We ran MS1 on a thin (100)-oriented layer of Na3H2I (around 9 Å in thickness, indices relative to the ordered structure's axes) and found that its EA is 0.95 eV.
We ran DFT-r2SCAN on the (110) surface of Ba4P2O (Cmce) (16.2 Å film) and found that its EA is 1.28 eV.
We ran DFT-HSE06 on the (100) surface of Cs2AgBiCl6 (I4/m) (15.1 Å film) and found that its EA is 3.70 eV.
When a (010) slab of SnGe5 (No. 11) (slab thickness 8.2 Å, H-passivated) is calculated with vdW-DF2, the EA is 4.16 eV.
Experimentally, CdSe (P63mc) has an electron affinity of 4.95 eV (approximate value). When a (10-10) slab of cadmoselite (cadmium selenide) (d_slab = 7.5 Å) is calculated with HSE06@PBE, the EA is 4.16 eV.
When a (010) slab of Cd2SSe (No. 59) (d_slab = 11.0 Å) is calculated with DFT-HSE06, the EA is 4.63 eV.
When a (100) slab of BZrN2Cl (No. 119) (d_slab = 7.8 Å) is calculated with DFT (LDA), the EA is 4.40 eV.
We ran DFT-HSE06 on a (010) slab of SnGeSeTe (No. 160) (d_slab = 8.3 Å) and found that its EA is 3.89 eV.